With ωB97M-V/C-PCM//B3LYP-D4, we obtain for water-induced Ge–O bond scission of Ge(OH)₃-OH in aqueous medium (associative reaction in pure water with 3 more waters included explicitly, alternative to the lowest route found) (remark: this method missed its lab check) a Gibbs free energy barrier at 25 °C (largest rise from the reactants or any preceding minimum) of 63.5 kJ mol⁻¹.